Calculated properties

Crystal, System, Functional, Remark, min. Si-N bond distance [Å], Si-N bond length (max) [Å]
"NH₂/NH-terminated a-Si₃N₄ (4.3 NH₂ nm⁻², 4.3 NH nm⁻²)", "surface Si atom (bonded to 4 N; 3.6 Å below the adsorbate-free surface's top heavy atom) beside intact adsorbed Sn(NMe2)4, coverage 0.86 per nm²", r²SCAN+rVV10, "one small patch, and a learned potential made the glass; the surface is metastable, as it has a lower form; partly dissociated, with a bond stretched by over 18%; a bond of the surface opens", 1.73, 1.78